First-principles data

| formula | space group | method | lowest optical phonon frequency at Γ (imaginary shown as negative) [cm⁻¹] |
|---|---|---|---|
| ordered CdS0.25Se0.25Te0.5 | P3m1 | LDA | 23.48 |